Calculated properties

| compound | space group | system | method | remark | result |
|---|---|---|---|---|---|
| Ga₂BaGe₂ (112̄0) | #164 | film thickness 10.8 Å | TM | - | mean density of states in a window of roughly ±0.2 eV centred on EF 0.112 states/eV per atom |
| In₂Hf | - | (010)-cut slab, with a thickness of about 14 Å | DFT-HSE06 | - | mean density of states in a window of roughly ±0.2 eV centred on EF 0.287 states/eV per atom |
| AlCu₂Pd (110) | #216 | film thickness 8.3 Å | DFT-r2SCAN | doubtful | mean density of states in a window of roughly ±0.2 eV centred on EF 0.281 states/eV per atom |
| Hf2Au3 | P4/nmm | (100) surface, 5.3 Å film | DFT-PBEsol | - | mean density of states in a window of roughly ±0.2 eV centred on EF 0.807 states/eV per atom |
| PtTa₅ (100) | #12 | film thickness 19.3 Å | SG4 | - | mean density of states in a window of roughly ±0.2 eV centred on EF 0.895 states/eV per atom |
| TiCuGe | #186 | - | OFR2 | - | mean density of states in a window of roughly ±0.2 eV centred on EF 0.458 states/eV per atom |
| MoTa | - | (001)-cut slab, ~11 Å thick ({110} of the parent cubic lattice), outermost Ta replaced by Nb | DFT-r2SCAN | - | mean density of states in a window of roughly ±0.2 eV centred on EF 0.736 states/eV per atom |
| AlCu₄Pt₃ | #160 | - | DFT-PBEsol | - | mean density of states in a window of roughly ±0.2 eV centred on EF 0.517 states/eV per atom; G_VRH 69.21 GPa; modulus of elasticity (Hill average) 185.7 GPa; elastic stiffness coefficient c11 319.3 GPa; elastic stiffness coefficient c12 141.7 GPa; elastic stiffness coefficient c13 132.9 GPa |
| PdSr₂ | - | (001)-cut slab, with a thickness of about 10 Å | DFT-PBEsol | - | mean density of states in a window of roughly ±0.2 eV centred on EF 0.615 states/eV per atom |
| HfNbCSn | - | (101̄0)-cut slab, with a thickness of about 8 Å | DFT-HSE06 | - | mean density of states in a window of roughly ±0.2 eV centred on EF 0.486 states/eV per atom |
| Sn₂SbSe₄ (100) | #43 | film thickness 6.9 Å | DFT-HSE06 | - | mean density of states in a window of roughly ±0.2 eV centred on EF 0.277 states/eV per atom |
| Ir₄TiSc₃ (110) | #123 | film thickness 6.6 Å | HISS | doubtful | mean density of states in a window of roughly ±0.2 eV centred on EF 0.421 states/eV per atom |
| Sc6Ru5Ag | Immm | (001) surface, 20.2 Å film | DFT-PBEsol | - | mean density of states in a window of roughly ±0.2 eV centred on EF 0.630 states/eV per atom |
| Ti3Ru2 | P4/mmm | (101) surface, 9.0 Å film | DFT-PBEsol | - | mean density of states in a window of roughly ±0.2 eV centred on EF 0.866 states/eV per atom |
| La9Ga4 | I4/m | (110) surface, 8.6 Å film | optB88-vdW | - | mean density of states in a window of roughly ±0.2 eV centred on EF 1.083 states/eV per atom |
| InPt₂SrSb | #11 | - | DFT-r2SCAN | - | mean density of states in a window of roughly ±0.2 eV centred on EF 0.502 states/eV per atom |